Calculated properties

With r2SCAN with HSE06 band edges, we obtain for 6H-SiC(000-1) covered by MgY (remark: this method failed its lab check) an electron barrier of 1.38 eV and a hole barrier of 1.53 eV.
Calculations on RhGe on AlSb(001) with r2SCAN with HSE06 band edges (remark: this method failed a lab check: a barrier's change between two contacts on one III–V crystal; this method failed a lab check: a barrier's change between two nitrides or other such compounds on Si or Ge) yield an electron barrier of 0.95 eV and a hole barrier of 0.62 eV.
Calculations on Fm-3m ZrN(100) on Pmc21 ScAlN2(010) [wurtzite (10-10)] with r2SCAN+rVV10 with HSE06 band edges (remark: this method failed a lab check: a barrier's change between two metals on one substrate) yield an electron barrier of 1.52 eV and a hole barrier of 2.69 eV.
Calculations on rhodium(111) on tantalum pentoxide (110) with r2SCAN+rVV10 with HSE06 band edges yield an electron barrier of 2.18 eV.
With r2SCAN with hybrid band edges, we obtain for amorphous Ga0.7Ti0.3O1.65 on GaN (remark: a learned potential made the glass; this method failed a lab check: barrier for electrons) an electron barrier of 0.916 eV.
Calculations on a copper diselenide (101) (Pnnm)/platinum dioxide (110) (Pnnm) Schottky contact with r2SCAN+rVV10 with HSE06 band edges (remark: this method failed a lab check: a barrier's change between two metals on one substrate) yield an electron barrier of 0.93 eV and a hole barrier of 1.18 eV.
Calculations on Pt2Si on O-terminated diamond(110) with r2SCAN with HSE06 band edges (remark: this method failed its lab check) yield an electron barrier of 3.48 eV and a hole barrier of 1.82 eV.
Calculations on the InGaAs2/a-Nb0.6Hf0.4O2.3 interface with r2SCAN with hybrid band edges (remark: a learned potential made the glass; this method failed its lab check) yield an electron barrier of 1.423 eV and a hole barrier of 3.266 eV.
Calculations on silicon(110) covered by HfIr3 with r2SCAN with HSE06 band edges (remark: this method failed its lab check) yield an electron barrier of 0.46 eV and a hole barrier of 0.66 eV.
Calculations on an Y3Ge4(001) (Cmcm)/xenon(111) (Fm-3m) Schottky contact with r2SCAN+rVV10 with HSE06 band edges (remark: this method failed a lab check: a barrier's change between two metals on one substrate) yield an electron barrier of 1.23 eV and a hole barrier of 5.74 eV.
With r2SCAN with HSE06 band edges, we obtain for gallium arsenide (110) covered by Hf2Ga3 (remark: this method failed its lab check) an electron barrier of 0.45 eV and a hole barrier of 0.78 eV.
With r2SCAN+rVV10 with HSE06 band edges, we obtain for a Ti6O(10-10) (P-31c)/rhodium trifluoride (01-12) (R-3c) Schottky contact (remark: this method failed a lab check: a barrier's change between two metals on one substrate) an electron barrier of 0.51 eV and a hole barrier of 2.69 eV.
With r2SCAN with HSE06 band edges, we obtain for MgY on diamond(001) (remark: this method failed its lab check) an electron barrier of 4.51 eV and a hole barrier of 0.79 eV.
With r2SCAN with HSE06 band edges, we obtain for silicon(100) covered by platinum silicide, with interfacial Ag (remark: this method failed its lab check) an electron barrier of 0.69 eV and a hole barrier of 0.42 eV.
Calculations on a LiPb(01-12) (R-3m)/dysprosium oxide (110) (Ia-3) Schottky contact with r2SCAN+rVV10 with HSE06 band edges (remark: this method failed a lab check: a barrier's change between two metals on one substrate; 4f levels left out) yield an electron barrier of 1.68 eV and a hole barrier of 3.82 eV.
With r2SCAN with HSE06 band edges, we obtain for c-BN(110) covered by PtGa2 (remark: this method failed its lab check) an electron barrier of 2.33 eV and a hole barrier of 3.45 eV.